Computed values

* Ti3AlC in Pm-3m: optB88-vdW DOS near EF (about ±0.4 eV) 0.717 states/eV per atom
* ordered Zn0.5Hg0.5Te in No. 8: MACE-MPA-0 (machine-learned potential) ΔHf -0.34 eV per atom
* CSi9 in No. 119, neutral Li at an interstitial site (Li(i)), 50-atom cell, C-rich: PET-MAD-S 1.6 (machine-learned potential) formation enthalpy -0.18 eV
* HfY in No. 12: DFT-PBEsol volumetric mass density 8.746 g/cc, average nearest-neighbor distance ⟨dNN⟩ 3.139 Å, lattice constant a 11.90 Å, lattice parameter b 3.313 Å, lattice constant c 5.853 Å, ∠(a, c) of the conventional cell 118.4 °
* MoTiGeSi3 in No. 5, (100) slab, 6.2 Å film: DFT-PBEsol specific surface energy 2.03 J m⁻²
* MnP-type palladium monosilicide: DFT (LDA) DOS near EF (about ±0.2 eV) 0.236 states/eV per atom
* ordered WS1.5Se0.5 in No. 8: r2SCAN+D3(BJ) lattice constant a 12.71 Å, lattice parameter b 3.203 Å, lattice constant c 5.542 Å
* Co in Fm-3m, (110) surface, 3.7 Å film: PET-OMat-S (machine-learned potential) specific surface energy 2.51 J m⁻² [observed: Co (Fm-3m): mean surface energy 1.95 J/m² (solid at melting point)]